First-principles data

formula; symmetry; system; method; remark; result
interstitial Mo impurity in hydrogenated silicon nitride dielectric (amorphous SiN:H, [H] = 20 at.%); -; mean over the most stable site of each cell; DFT (r2SCAN); "not checked against measurements; the glass is a bond-switching model; the guest binds to a flaw of the glass in some cells; charge or spin leaves the guest in some cells; inside a band"; charge-state transition level (4+/3+) referenced to the VBM -0.53 eV
beta-N4Si3; -; Ta-for-Si substitution; G₀W₀@r²SCAN + r²SCAN relaxation energies; "spin-orbit coupling matters here, and is left out; less sure for a partly filled d or f shell; the host's gap may be too narrow; not converged with the cell's size; not checked against measurements"; "charge-state transition level (+/0) referenced to the VBM 3.43 eV; charge-state transition level (0/-) referenced to the VBM 4.63 eV"
monoclinic HfO2; P21/c; interstitial W; r²SCAN with HSE06 band edges; "a lower state may be missing; spin-orbit coupling matters here, and is left out; less sure for a partly filled d or f shell; an unsure finite-size correction; the host's gap may be too narrow"; "charge-state transition level (6+/5+) referenced to the VBM 0.96 eV; charge-state transition level (6+/5+) under the CBM 4.72 eV; charge-state transition level (3+/2+) referenced to the VBM 3.03 eV; charge-state transition level (3+/2+) under the CBM 2.66 eV"
zinc-blende SiGe; F-43m; Mn on Si's site, an ordered alloy, in its lowest form at each charge; DD-r²SCAN; not checked against measurements; "charge-state transition level (-/2-) referenced to the VBM 0.72 eV; dε(-1/-2)/dP, referenced to the VBM 12 meV/GPa; pressure coefficient of EC − ε(-1/-2) -28 meV/GPa"
O2Zr; Pca2_1; interstitial Co atom; G₀W₀@r²SCAN + r²SCAN relaxation energies; "a lower state may be missing; less sure for a partly filled d or f shell; the host's gap may be too narrow; not converged with the cell's size; not checked against measurements"; "charge-state transition level (3+/2+) referenced to the VBM 1.94 eV; charge-state transition level (0/-) referenced to the VBM 4.65 eV"
diamond-cubic Ge; Fd-3m; Ag on Ge's site, net spin 1 μB at charge -2 and 0 μB at charge -3; HISS; this method missed its lab check; "charge-state transition level (2-/3-) referenced to the VBM 0.91 eV; charge-state transition level (2-/3-) under the CBM 0.15 eV"
ordered Sc0.125Al0.875N; Cm; S-for-N substitution, alloy with ordered site occupancy, 2a crystallographic site with 4 adjacent aluminum atoms, 1.94 Å away on average; r²SCAN with HSE06 band edges + a polaron self-interaction correction; "the host's gap may be too narrow; this method missed its lab check"; "charge-state transition level (+/0) referenced to the VBM 4.91 eV; charge-state transition level (+/0) under the CBM 0.44 eV"
CuAu-type In0.5Ga0.5As; -; Nb-for-Ga substitution, total magnetization (μB): 1 for q = +1, 2 for q = 0; hybrid DFT (HSE06); -; "charge-state transition level (+/0) referenced to the VBM 0.39 eV; charge-state transition level (+/0) under the CBM 0.24 eV"
C40 MoSi2; -; S-for-Si substitution; hybrid DFT (HSE06); "an unsure finite-size correction; a charge may not be stable; this method missed its lab check"; "charge-state transition level (2+/0) referenced to the VBM 0.16 eV; charge-state transition level (2+/0) under the CBM 0.38 eV"
Si-I; -; Zn–B defect pair (Zn_Si–B_Si), total magnetization (μB): 0 for q = -1, 1 for q = -2; DFT (r2SCAN); "the pair isn't bound at some charges; this method missed its lab check"; "charge-state transition level (-/2-) referenced to the VBM 0.57 eV; charge-state transition level (-/2-) under the CBM 0.20 eV"
anatase O2Ti; -; In-for-Ti substitution; r²SCAN with HSE06 band edges; "the host's gap is unsure; the carriers probably lie mostly on the host's atoms; this method missed its lab check"; "charge-state transition level (0/-) referenced to the VBM 0.85 eV; charge-state transition level (0/-) under the CBM 2.78 eV"
diamond (C); -; H–C defect pair (H_i–C_i), lowest-energy structure taken separately for each charge; DFT (r2SCAN); -; "charge-state transition level (0/-) referenced to the VBM 3.69 eV; dε(0/-1)/dP, referenced to the VBM 2 meV/GPa; pressure coefficient of EC − ε(0/-1) 3 meV/GPa"
2H-WS2; P63/mmc; Cd on W's site; DD-RSH-CAM; -; "charge-state transition level (0/-) referenced to the VBM 0.34 eV; charge-state transition level (0/-) under the CBM 1.28 eV; charge-state transition level (-/2-) referenced to the VBM 1.10 eV; charge-state transition level (-/2-) under the CBM 0.52 eV"
CuAu-I Ga0.5Al0.5As; -; Sn-for-As substitution, ordered alloy; r²SCAN with HSE06 band edges + a polaron self-interaction correction; "may be too deep; this method missed its lab check"; "charge-state transition level (0/-) referenced to the VBM 0.58 eV; charge-state transition level (0/-) under the CBM 1.27 eV"
4H-CSi; -; interstitial Fe atom, lowest-energy structure taken separately for each charge; hybrid DFT (HSE06); not checked against measurements; "charge-state transition level (+/0) referenced to the VBM 1.96 eV; dε(+1/0)/dP, referenced to the VBM 3 meV/GPa; pressure coefficient of EC − ε(+1/0) 0 meV/GPa"
C adsorbed on free-standing single-layer h-BN; -; -; hybrid DFT (HSE06); "a charge is only barely stable; such values missed their lab check"; "charge-state transition level (-/2-) referenced to the VBM 5.63 eV; ε(-1/-2) vs. vacuum -0.94 eV"